Computed values

PBE+D3(BJ) run on anti-K2NiF4-type Ba₄Sb₂O, under uniaxial strain of +3% in the [110] direction, other dimensions fixed finished: energy relative to the unstrained cell = 7.433 meV/atom, uniaxial stress, positive in tension = 2.147 GPa
DFT-PBEsol run on monoclinic MoSnCu₆S₈ (Pm), biaxially strained by -0.5% in the (001) plane finished: energy relative to the unstrained cell = 0.403 meV/atom, mean in-plane stress, positive in tension = -0.607 GPa